PbSnSi2Ge4 (Fmm2)
functional: LAK
remark: doubtful: it includes the strain energy of another functional's geometry
mixing energy relative to SnSiGe2 and PbSiGe2 in the Pmm2 structure: 1.795 meV atom⁻¹